{"formula": "tetragonal Mn2CuAl(110) surface", "sg": "P4/mmm", "xc": "DFT-r2SCAN", "surface energy σ [J/m2]": 1.59}
{"formula": "cubic ZrNi4Ag(100) surface", "sg": "F-43m", "case": "spin polarization neglected", "xc": "DFT-r2SCAN", "surface energy σ [J/m2]": 2.34}
{"formula": "cubic Zr3VPd4Pb4(310) surface", "sg": "P-43m", "xc": "DFT-r2SCAN", "surface energy σ [J/m2]": 1.43}
{"formula": "orthorhombic PdGeO4(100) surface", "sg": "Cmmm", "xc": "DFT-r2SCAN", "surface energy σ [J/m2]": 1.19}
{"formula": "VCrCo2Si2", "sg": "Pmn21", "case": "(112) surface", "xc": "DFT-r2SCAN", "surface energy σ [J/m2]": 2.39}
{"formula": "MnCoRhSb", "sg": "F-43m", "case": "(111) surface", "xc": "DFT-r2SCAN", "surface energy σ [J/m2]": 1.63}
{"formula": "tetragonal Zn2Ti3O8(100) surface", "sg": "P-4", "xc": "DFT-r2SCAN", "remark": "perhaps lowered by a distortion", "surface energy σ [J/m2]": 0.80}
{"formula": "tetragonal Ta2NiC2(110) surface", "sg": "I4/mmm", "case": "spin polarization neglected", "xc": "DFT-r2SCAN", "surface energy σ [J/m2]": 1.95}
{"formula": "cubic Sr2Ge(331) surface", "sg": "Fm-3m", "xc": "DFT-r2SCAN", "surface energy σ [J/m2]": 0.57}
{"formula": "Co2Al2Si", "sg": "P-3m1", "case": "(11-20) surface, no spin", "xc": "DFT-r2SCAN", "surface energy σ [J/m2]": 2.06}
{"formula": "A15 Nb3Al(110) surface", "xc": "DFT-r2SCAN", "surface energy σ [J/m2]": 2.40}
{"formula": "tetragonal Rb3Li(O2)4(101) surface", "sg": "I4/mmm", "xc": "DFT-r2SCAN", "remark": "perhaps lowered by a distortion", "surface energy σ [J/m2]": 0.31}